compound  symmetry  system  functional  remark  result
Zr$_{3}$V$_{2}$Zn  P4/mmm  constrained to the Zr$_{3}$Ti$_{2}$Zn lattice  BEEF-vdW  -  lowest zone-center optical phonon frequency (negative if imaginary) 45.97 1/cm
Y5ScC4  C2/m  -  r2SCAN  -  E$_{form}$ -0.49 eV atom⁻¹
La$_{2}$SbSe  P4/mmm  -  HSE06  -  calculated band gap 0.00 eV
NaRbTa2S4  P-3m1  -  TASK  -  conduction-band effective mass 0.34 m_e
AgAsSe  Pnma  -  PBEsol  -  E$_{form}$ -0.02 eV atom⁻¹
ordered W$_{0.5}$Mo$_{0.5}$Pt  Pmm2  -  r2SCAN  -  total EPC strength λ 0.372; mean free path l$_{e}$ of conduction electrons at 300 K 6.769 nm
Ba$_{2}$ReH$_{7}$  Cm  (001)-plane biaxial strain: +0.8%  HSE06  -  calculated band gap 2.46 eV
Ag$_{2}$CdZrO$_{4}$  I$\bar{4}$  -  AK13  -  ⟨ε$_{∞}$⟩ 3.852; static refractive index n(0) averaged over directions 1.963
CdGa$_{4}$P$_{4}$Se  R3m  +1% strain along the [0001] axis, no transverse cell relaxation  r2SCAN  -  calculated lowest direct bandgap 1.603 eV
Ni$_{6}$In$_{5}$Sn  R32  +0.75% [0001]/[1$\bar{1}$00] shear strain  PBEsol  without LO-TO splitting  highest Γ-point phonon frequency 234 1/cm
Ba$_{3}$Mg$_{2}$CdO$_{6}$  C2  -  PBEsol  -  transverse acoustic velocity v$_{T}$ in polycrystalline form 2.471 km/s; Θ$_{D}$ (elastic) 317.9 K
CrPt$_{2}$Ni$_{2}$  C2/m  -  r2SCAN  not the ground state  electronic DOS in a window of about ±0.2 eV centered on the Fermi energy 1.134 states/eV per atom; spin polarization near the Fermi level -3.42 %; maximum atom-resolved spin moment 2.914 Bohr magnetons
BaCuAlSi$_{2}$  I$\bar{4}$m2  +1.6% strain along the [001] axis, no transverse cell relaxation  SG4  -  electronic DOS in a window of about ±0.2 eV centered on the Fermi energy 0.263 states/eV per atom; E$_{strain}$ 2.032 meV/atom; uniaxial stress (tension positive) 2.079 GPa
Sn$_{2}$GePb$_{5}$  Cmm2  -  PBEsol  -  E$_{form}$ 0.25 eV atom⁻¹
KIn3Br4  Cmmm  -  rev-vdW-DF2  -  mean atomic volume 36.3 Å³ per atom
ordered Cs$_{0.75}$Rb$_{0.25}$Br  Cmmm  -  r2SCAN  -  cell length a 10.23 Å; b-axis lattice constant 14.45 Å; unit cell dimension c 5.103 Å; ρ 3.541 g/cm3; ⟨d$_{NN}$⟩ 3.575 Å; minimum first-shell coordination distance d$_{min}$ of Cs 3.613 Å